Compound	System	Functional	Remark	Result
Ir_5 on low-temperature (α) cristobalite SiO2(101), 4.9 Cl·nm⁻²	-	r²SCAN+rVV10	this method missed its lab check; reactions weren't searched for, so a lower one may exist	energy of the configuration with broken surface bonds relative to the lowest-energy intact one -3.26 eV
InGaZnO4 quenched into the amorphous state at 3 K ps⁻¹	Zn atom (bonded to 4 O; 2.73 Å from the defect) at an O vacancy holding one H (charge -1; as H on metal; the missing O was bonded to 2 In and 1 Zn; nearest metals In at 1.8 Å, In at 1.8 Å, Zn at 2.0 Å, Ga at 3.0 Å and Ga at 3.4 Å)	r2SCAN meta-GGA	not checked against measurements; a learned potential made the glass; metals trap two of the electrons, and in HSE06 such forms are almost never as stable as charge +1; without the cell's charged background, about 0.2 eV higher per unit of positive charge; with the core hole its sign may differ	initial-state zinc 1s core-electron binding energy minus its mean value in the film without defects 0.05 eV; Zn 1s binding energy shift in the initial-state approximation, relative to the same atom without the defect -0.31 eV
H-passivated Si(100)-2×1 with each dimer atom bonded to one H	HfCl4 adsorbed on a full inhibitor layer of butylphosphonic acid (bound by BuPO3H2 + H* → PC4H10O3* + H2; 5.1 per nm²), less one molecule per cell,, supercell area of 1.18 nm²	optB88-vdW//r²SCAN+rVV10	not checked against measurements	molecular adsorption energy (negative if bound) -1.16 eV
bare Ru(0001) surface	reaction HfCp(NMe2)3 → Hf(C5H5)(NMe2)2* + NMe2* (HfCp(NMe2)3 = (cyclopentadienyl)tris(dimethylamido)hafnium) at a full inhibitor layer of 1,2,4-triazole (bound by triazole → C2H3N3*; 3.8 per nm²), 10 Pa gas pressure, 1.57 nm² cell	transition-state theory on rev-vdW-DF2//r²SCAN+rVV10	not checked against measurements; a structure isn't fully relaxed; from a constrained structure, not a true saddle; the inhibitors move aside, over an unknown barrier; with estimated vibrations	log k (base 10, k in s⁻¹) for the surface reaction from the adsorbed state at 250 °C -18.0